Calculated properties

formula	functional	total-energy difference E − E_P41212 [meV atom⁻¹]
beta-quartz silica	DFT-r2SCAN	2.03